{"compound": "Zr3BBi", "space_group": "Cmcm", "method": "r2SCAN", "average Bader charge of Zr [e]": 1.27, "average Bader charge of B [e]": -2.22, "average Bader charge of Bi [e]": -1.59}
{"compound": "La3Ga4Si4", "space_group": "C2/m", "method": "r2SCAN", "average Bader charge of La [e]": 1.43, "average Bader charge of Ga [e]": -0.36, "average Bader charge of Si [e]": -0.71}
{"compound": "Rb2ThUS6", "space_group": "P21/c", "method": "r2SCAN+rVV10", "average Bader charge of Rb [e]": 0.84, "average Bader charge of Th [e]": 2.35, "average Bader charge of U [e]": 2.22, "average Bader charge of S [e]": -1.04}
{"compound": "K2MgI4", "space_group": "P21/m", "method": "r2SCAN+rVV10", "average Bader charge of K [e]": 0.85, "average Bader charge of Mg [e]": 1.65, "average Bader charge of I [e]": -0.83}
{"compound": "Mg5Ge2Bi2", "space_group": "Cmce", "method": "r2SCAN", "average Bader charge of Mg [e]": 1.55, "average Bader charge of Ge [e]": -2.23, "average Bader charge of Bi [e]": -1.63}
{"compound": "YHfRh2", "space_group": "P4/mmm", "method": "r2SCAN", "average Bader charge of Y [e]": 1.59, "average Bader charge of Hf [e]": 1.67, "average Bader charge of Rh [e]": -1.63}
{"compound": "TiTaAl6", "space_group": "P4/mmm", "method": "r2SCAN", "average Bader charge of Ti [e]": 0.89, "average Bader charge of Ta [e]": -1.07, "average Bader charge of Al [e]": 0.03}
{"compound": "Nb4AuB2S", "space_group": "P-6m2", "method": "r2SCAN", "average Bader charge of Nb [e]": 1.38, "average Bader charge of Au [e]": -1.03, "average Bader charge of B [e]": -1.63, "average Bader charge of S [e]": -1.24}
{"compound": "TaNb2Pd", "space_group": "Cmmm", "method": "r2SCAN", "average Bader charge of Ta [e]": 0.00, "average Bader charge of Nb [e]": 0.41, "average Bader charge of Pd [e]": -0.81}
{"compound": "C18H20O4", "space_group": "P-1", "method": "r2SCAN+rVV10", "average Bader charge of C [e]": 0.20, "average Bader charge of H [e]": 0.04, "average Bader charge of O [e]": -1.12}
{"compound": "Nb2Mn3Fe", "space_group": "C2", "method": "r2SCAN", "average Bader charge of Nb [e]": 0.72, "average Bader charge of Mn [e]": -0.27, "average Bader charge of Fe [e]": -0.63}
{"compound": "CoIrPd", "space_group": "Pmmn", "method": "r2SCAN", "average Bader charge of Co [e]": 0.48, "average Bader charge of Ir [e]": -0.26, "average Bader charge of Pd [e]": -0.22}
{"compound": "Fe4B3", "space_group": "Pnma", "method": "r2SCAN", "average Bader charge of Fe [e]": 0.46, "average Bader charge of B [e]": -0.61}
{"compound": "Ag5Pd2F12", "space_group": "P-1", "method": "r2SCAN", "average Bader charge of Ag [e]": 0.93, "average Bader charge of Pd [e]": 1.55, "average Bader charge of F [e]": -0.64}
{"compound": "BaCaAsF", "space_group": "P4/nmm", "method": "r2SCAN+rVV10", "average Bader charge of Ba [e]": 1.57, "average Bader charge of Ca [e]": 1.32, "average Bader charge of As [e]": -2.02, "average Bader charge of F [e]": -0.87}
{"compound": "PH2F3", "space_group": "Cmc21", "method": "r2SCAN+rVV10", "average Bader charge of P [e]": 3.49, "average Bader charge of H [e]": -0.51, "average Bader charge of F [e]": -0.82}